Simulation summary

Within DFT-r2SCAN, Li4CaYb2As2P2 (No. 71) is found to have an electric field gradient V_zz at Li of 0.03 ×10²¹ V/m², an electric field gradient V_zz at Ca of -1.93 ×10²¹ V/m², an EFG asymmetry parameter η at the Ca site of 0.71, a modulus of the calcium nuclear quadrupole coupling e²Qq/h of 1.90 MHz, a max. NQR freq. (Ca) of 0.386 MHz and an electric field gradient V_zz at As of 5.14 ×10²¹ V/m².